According to r2SCAN, Ba₂CuZnAl₂ [P-6m2, No. 187] (remark: doubtful) has an e-ph resistivity at 300 K (I ∥ c) of 316.4 uOhm cm.
At the PBEsol level, Ti₃WIn₂ [P4/mmm, No. 123] (remark: doubtful) shows an e-ph resistivity at 300 K (I ∥ c) of 113.7 uOhm cm.
According to r2SCAN, BaMgAu₂Ga₂ [P-3m1, No. 164] (remark: doubtful) has an e-ph resistivity at 300 K (I ∥ c) of 604.7 uOhm cm.
According to r2SCAN, BaMgAu₂Zn₂ [P-3m1, No. 164] (remark: doubtful) has an e-ph resistivity at 300 K (I ∥ c) of 102.0 uOhm cm.